Simulation summary

1. hydroxyl-covered wurtzite-type ZnO(0001) bearing 5.6 bridge-bonded OH groups per square nanometer, surface Zn atom (bonded to 4 O; 1.3 Å below the adsorbate-free surface's top heavy atom; one of 2 alike) beside the adsorbed product of the step O-H* + ZnMe2 → O-ZnMe* + CH4, coverage 0.92 × 10¹⁴ cm⁻²: PBEsol ΔSCF on r²SCAN+rVV10 geometries (remark: its lab check passed, but had no case like this; the slab has an unscreened polarization field; the slab's own field lowers the top's lines by roughly 0.2 eV against the substrate's; the product may have lower forms) Zn 2p3/2 BE shift from the substrate signal 0.29 eV
2. bare zinc-blende ZnS(110), surface Zn atom (bonded to 3 S, and to O of the adsorbate; 0.3 Å below the adsorbate-free surface's top heavy atom) beside intact adsorbed acetic acid, coverage 0.82 × 10¹⁴ cm⁻²: r²SCAN ΔSCF on r²SCAN+rVV10 geometries (remark: its lab check passed, but had no case like this) Zn 2p3/2 BE shift from the substrate signal -0.21 eV, Zn 2p3/2 XPS shift due to initial-state effects, measured from the substrate's own peak -0.60 eV, final-state contribution to the Zn 2p3/2 core-level shift relative to the substrate peak 0.39 eV
3. clean TiN(100), Zn atom (in C2H5Zn; bonded to C, and to 2 Ti of the surface) of the adsorbed product of the step ZnEt2 → ZnEt* + Et*, coverage 0.86 × 10¹⁴ cm⁻²: r²SCAN ΔSCF on r²SCAN+rVV10 geometries (remark: not checked against measurements; the product may have lower forms) work-function-corrected Zn 2p3/2 core-level shift relative to Zn bonded to 2 C in gaseous ZnEt2 (adsorbate-free surface Φ added) -4.29 eV, initial-state part of the Zn 2p3/2 shift (relative to Zn bonded to 2 C in gaseous ZnEt2, after adding the adsorbate-free surface's work function) -1.46 eV, final-state (screening) part of the Zn 2p3/2 shift (relative to Zn bonded to 2 C in gaseous ZnEt2, after adding the adsorbate-free surface's work function) -2.83 eV